Simulation summary

With DD-r²SCAN, we obtain for vanadium (V, which isn't a vacancy) on Hf's site in monoclinic HfO2 in P21/c (net spin 1 μB at charge 0 and 2 μB at charge -1) (remark: the host also self-traps holes; such values missed their lab check) a vertical optical emission energy, defect to valence band, charge -1 before capture of 1.56 eV and a vertical optical transition energy for hole ionization at q = 0 of 3.90 eV.